Calculated properties

RPBE run on diffusion of C along the (10-12)[1-210] symmetric tilt GB in hcp Ru (remark: the same calculation in r2SCAN missed its lab check) finished: energy of the substitutional C above the most stable state of C there = 1.45 eV, energy of the interstitial C above the most stable state of C there = 0.00 eV
ωB97M-V//ωB97X-D3(BJ) run on gas-phase dissociative electron attachment e⁻ + InMe2(OPh) → InMe2⁻ + OPh (remark: not checked against measurements) finished: thermochemical threshold energy at 0 K = 1.65 eV
RPBE-D3//r2SCAN+rVV10 run on SiCl₄ adsorbate on the clean (110) face of rutile-structured TiO₂, coverage 0.87 per nm², intact (remark: not checked against measurements; depends on the slab's thickness; at best metastable, as a reacted form is lower in r2SCAN+rVV10) finished: adsorption energy (negative if bound) = -0.57 eV
RPBE//rev-vdW-DF2 run on reaction Mo((CH3)3CN)2(N(CH3)2)2* → Mo(CH3C(CH2)(CH3)N)((CH3)3CN)(N(CH3)2)2* + H* on Mo(321) precovered with 5.4 Al per nm², 1.67 nm² cell (remark: the reactant is unbound in this method, so this means little) finished: activation barrier from the adsorbed reactant = 0.64 eV